Simulation summary

formula	symmetry	case	theory	remark	result
La3CuGeS7	P63	-	HSE06	-	ΔEf -1.76 eV per atom
WVO4	Pbcn	-	MGGAC	not the ground state	magnetic moment per atom 0.50 μ_B/atom
Bi3SbS6(110) slab	Cmc2_1	film thickness 8.5 Å	WC	-	CBM depth below vacuum 3.80 eV
ordered Mg0.8Zn0.2In(110) slab	P4/mmm	film thickness 4.5 Å	HSE06	doubtful	DOS within ~0.2 eV of EF 0.431 states/eV per atom
double perovskite Ca2ScSbO6(010) slab	-	film thickness 11.3 Å	HISS+SOC	-	calculated lowest direct band-gap energy E_dir 4.793 eV
TaMoC2	P2	-	r2SCAN	-	cell volume per atom 10.9 Å³ per atom
PdZn5(010) slab	Cmmm	film thickness 11.5 Å	r²SCAN+SOC	doubtful: it includes the strain energy of another functional's geometry	surface energy per unit area 1.22 J/m²
RhPdZnAl(110) slab	P4mm	film thickness 8.5 Å	BLYP	doubtful: it includes the strain energy of another functional's geometry	surface energy per unit area 1.03 J/m²